Simulation summary

r2SCAN run on Ag2Cr3SbS8 in R-3m finished: bulk over shear modulus = 2.57, longitudinal sound speed = 5.28 km/s, transverse sound speed = 2.67 km/s, mean sound speed = 3.00 km/s, Debye temperature = 331 K, minimum lattice thermal conductivity = 0.81 W/(m K)
r2SCAN run on La6CoIr2Pt in No. 146 (remark: metallic, and in good metals electrons carry most of the heat) finished: bulk over shear modulus = 2.86, longitudinal sound speed = 2.94 km/s, transverse sound speed = 1.44 km/s, mean sound speed = 1.61 km/s, Debye temperature = 155 K, minimum lattice thermal conductivity = 0.34 W/(m K)
r2SCAN run on Mo2NiP3 in No. 12 (remark: metallic, and in good metals electrons carry most of the heat) finished: bulk over shear modulus = 1.88, longitudinal sound speed = 7.08 km/s, transverse sound speed = 3.95 km/s, mean sound speed = 4.40 km/s, Debye temperature = 543 K, minimum lattice thermal conductivity = 1.4 W/(m K)
r2SCAN run on Pd2NiSn in No. 123 (remark: metallic, and in good metals electrons carry most of the heat) finished: bulk over shear modulus = 2.54, longitudinal sound speed = 4.92 km/s, transverse sound speed = 2.50 km/s, mean sound speed = 2.80 km/s, Debye temperature = 338 K, minimum lattice thermal conductivity = 0.91 W/(m K)